Calculations on the reaction Ir(EtCp)(cod)* → Ir(cyclo[C(CHCH3)CHCHCHCH])(cod)* + H* on Ir(111) precovered with 5.0 O per nm² (1.61 nm² cell, cod: 1,5-cyclooctadiene) with rev-vdW-DF2 (remark: this method missed its lab check on clean surfaces' barriers) yield an activation barrier from the adsorbed reactant of 0.95 eV and an energy of the transition state less that on the clean surface, both relative to the gas of 0.23 eV.